## mullite-type Bi$_{2}$Al$_{4}$O$_{9}$, neutral oxygen vacancy (site 3 of 4), calculated in a cell of 30 atoms
GGA-PBEsol results
average outward displacement of the defect's nearest neighbors: -0.054 Å
maximum host-atom displacement: 0.413 Å

## tungsten molybdenum oxide (WMoO$_{6}$) (space group P4mm), neutral tungsten vacancy, calculated in a cell of 32 atoms
GGA-PBE results
average outward displacement of the defect's nearest neighbors: -0.006 Å
maximum host-atom displacement: 0.282 Å

## tin carbide (SnC) (space group R3m), neutral tin vacancy (site 4 of 4), calculated in a cell of 32 atoms
GGA-PBEsol results
average outward displacement of the defect's nearest neighbors: 0.080 Å
maximum host-atom displacement: 0.340 Å

## Al3 As1 Ga2 P4 (space group Cm), neutral gallium on the phosphorus site (site 3 of 4), calculated in a cell of 30 atoms
GGA-PBEsol results
average outward displacement of the defect's nearest neighbors: 0.087 Å
maximum host-atom displacement: 0.118 Å

## molybdenum boride (MoB$_{4}$) (space group Immm), neutral molybdenum vacancy, calculated in a cell of 40 atoms
GGA-PBEsol results
average outward displacement of the defect's nearest neighbors: -0.060 Å
maximum host-atom displacement: 0.068 Å

## chromium tantalum sulfide (CrTaS$_{4}$) (space group P$\bar{6}$m2), neutral chromium vacancy, calculated in a cell of 24 atoms
rev-vdW-DF2 results
remark: doubtful: the cell, or its vacuum, may be too small for this result
average outward displacement of the defect's nearest neighbors: 0.133 Å
maximum host-atom displacement: 0.608 Å

## indium gallium antimonide (InGa$_{2}$Sb$_{3}$) (space group P1), neutral indium on the gallium site (site 2 of 4), calculated in a cell of 24 atoms
GGA-PBEsol results
average outward displacement of the defect's nearest neighbors: 0.112 Å
maximum host-atom displacement: 0.135 Å

## RhCoAl$_{2}$ intermetallic (space group P4/mmm), neutral cobalt vacancy, calculated in a cell of 32 atoms
GGA-PBE results
average outward displacement of the defect's nearest neighbors: -0.055 Å
maximum host-atom displacement: 0.055 Å

## titanium niobium molybdenum nitride (Ti$_{2}$NbMoN$_{4}$) (space group P$\bar{3}$m1), neutral molybdenum vacancy, calculated in a cell of 32 atoms
r²SCAN results
average outward displacement of the defect's nearest neighbors: 0.057 Å
maximum host-atom displacement: 0.195 Å

## Hf9Zr (space group P-6m2), neutral Zr vacancy, 40-atom cell
GGA-PBEsol results
average outward displacement of the defect's nearest neighbors: -0.031 Å
maximum host-atom displacement: 0.126 Å

## Ge9 Si5 (space group Cm), neutral silicon on the germanium site (site 7 of 9), calculated in a cell of 42 atoms
GGA-PBEsol results
average outward displacement of the defect's nearest neighbors: -0.035 Å
maximum host-atom displacement: 0.036 Å

## indium gallium selenide (In$_{3}$GaSe$_{4}$) (space group P3m1), neutral gallium vacancy, calculated in a cell of 32 atoms
PBE+D3(BJ) results
average outward displacement of the defect's nearest neighbors: -0.526 Å
maximum host-atom displacement: 1.170 Å